First-principles data

Crystal, Symmetry, System, Functional, Remark, Result, expt.
Nb₂CP MAX phase, -, "neutral phosphorus vacancy, 32-atom cell, from the pure elements", PET-MAD-S 1.6 (machine-learned potential), -, formation energy E_f 2.43 eV, -
HfZr₅Au₂Ag, "Fmm2, No. 42", "(1 0 0) slab, 9.2 Å film", DFT-PBEsol, -, D(E) averaged from about 0.2 eV below to about 0.2 eV above EF 1.194 states/eV per atom, -
PbZnSSe, "P3m1, No. 156", "(11-20) slab, 7.9 Å film", DFT-HSE06, "doubtful: the cells may differ in a second way, such as a distortion that only some of them made, so their differences needn't come from the stated change", IP 5.82 eV, -
PbCdTe₂, "R-3m, No. 166", "(11-20) slab, 4.5 Å film", DFT (LDA), -, electron affinity 4.22 eV, -
GaIn₆P₇, "R3m, No. 160", "neutral indium vacancy (site 2 of 6), 42-atom cell, from the pure elements", DFT-PBEsol, -, formation energy E_f 4.11 eV, -
germanium monosulfide, "R3m, No. 160", "(11-20) slab, 3.8 Å film", DFT-PBEsol, -, mean nearest-neighbor separation 2.441 Å; distance between the top and bottom atomic planes of the slab 1.851 Å; separation of the closest pair of atoms 2.441 Å, -
B20 NiSi, P213, "(001) surface, 4.5 Å film", PET-MAD-S 1.6 (machine-learned potential), -, specific surface energy 1.11 J/m^2, -
chalcopyrite zinc tin arsenide, -, -, DFT-PBEsol, -, heat of formation -0.15 eV/atom, formation enthalpy -58.6 kJ/mol
CoNiCu, "P3m1, No. 156", -, DFT-PBEsol, -, heat of formation 0.06 eV/atom, -
tetragonal rutile tin dioxide, -, "(1 1 0) slab, 10.1 Å film", DFT-PBEsol, -, specific surface energy 1.21 J/m^2, -
NaPt₃B, "P6/mmm, No. 191", -, DFT-PBEsol, -, D(E) averaged from about 0.4 eV below to about 0.4 eV above EF 0.288 states/eV per atom, -
WNbO₄, "Cmmm, No. 65", -, DFT-PBEsol, -, heat of formation -2.29 eV/atom, -